## CaY2CrO6 in #148, -3% biaxial strain in the (0001) plane, other dimensions held
BLYP results
magnetic moment: 0.20 Bohr magnetons per atom

## HfZr3C4 in Pm-3m, +2% uniaxial strain along [111], other dimensions held
SevenNet-0 (machine-learned potential) results
strain energy E_s: 6.528 meV/atom
σ (uniaxial, tension positive): 7.941 GPa

## SnSe, two-dimensional structure, -1% biaxial strain in its plane
GGA-PBEsol results
remark: without LO-TO splitting
top zone-centre optical mode: 195 cm⁻¹

## Zr2WMoN4 in Cm
PET-OMAD-S (machine-learned potential) results
remark: without LO-TO splitting
top zone-centre optical mode: 572 cm⁻¹

## MgBr2 in #166
PBE+D3 results
calculated electronic band gap: 4.34 eV
experimental value: MgBr2 (P-3m1): band gap = 8.2 eV

## ScVGe4 in #22, -1% biaxial strain in the (010) plane
GGA-PBE results
distance from V to its farthest first-shell neighbor: 2.924 angstrom
ε_⊥ (normal to the (010) plane): 0.353 %

## MnCoNi4Al4 in P4mm, +3% biaxial strain in the (001) plane, other dimensions held
GGA-PBE results
calculated electronic band gap: 0.00 eV

## TaWTiN3 in #8, +0.5% uniaxial strain along [010]
GGA-PBE results
strain energy E_s: 0.368 meV/atom
σ (uniaxial, tension positive): 2.673 GPa

## Cs3GdCl6 in Fm-3m
PBE+U results
lattice parameter a: 11.93 angstrom

## ordered NiGe0.25Si0.75 in #4, -4.5% biaxial strain in the (001) plane
CHGNet 0.3.0 (machine-learned potential) results
cell volume per atom: 12.2 Å3/atom

## CSi11 in #5
LDA results
calculated electronic band gap: 0.21 eV

## ordered Ta1.5Nb0.5TiC3 in #5, at 5 GPa
optB88-vdW results
DOS within ~0.4 eV of E_F: 0.314 states/eV per atom